{"formula": "OH-terminated amorphous SiO2 (4.1 OH nm⁻²)", "case": "reaction O-H* + MoO2Cl2 → O-MoO2Cl* + HCl at a full inhibitor layer of methanesulfonic acid (bound by MeSO3H + OH* → CH3SO3* + H2O; 3.4 per nm²), less one molecule per cell,, slab cell with a surface area of 1.45 nm²", "xc": "r2SCAN+rVV10", "remark": "one patch of a glass that a learned potential made; the slab has a lower form", "Bader charge of the reacting O atom at the transition state [e]": -1.44, "Bader charge of the reacting H atom at the transition state [e]": 0.49, "Bader charge of the reacting Mo atom at the transition state [e]": 2.59, "Bader charge of the reacting Cl atom at the transition state [e]": -0.51}